free-standing wurtzite (P6_3mc) ZnO(10-10) slab with 6 cation layers, 2 × 1 lateral supercell, no passivation, In_Zn ×1 and N_O ×1 per 34 Å² cell, dopants in the outermost cation plane
functional: LDA on r2SCAN+rVV10 geometries
remark: not checked against measurements
solution energy (taking up bixbyite In2O3 and NH3 and giving off wurtzite ZnO and H2O): 1.465 eV per In
change on doping in the vacuum-level step (face near the dopants minus far face): -0.07 eV

HfZrO4 (Pc), Ga on Hf's site next to Y on Hf's site, polar orthorhombic phase, Hf and Zr in alternate (001) planes, charge -1, spin 1/2, about C1 symmetry, nucleus: Y with 7 O at 2.15 to 2.52 Å, part of the defect, 2.52 Å from the atom with the most spin
functional: HSE
remark: a lower, rearranged state exists; the isotropic part lacks core polarization
isotropic ⁸⁹Y hyperfine coupling a: -0.41 MHz
axial ⁸⁹Y hyperfine coupling b (A∥ = a + 2b): -1.17 MHz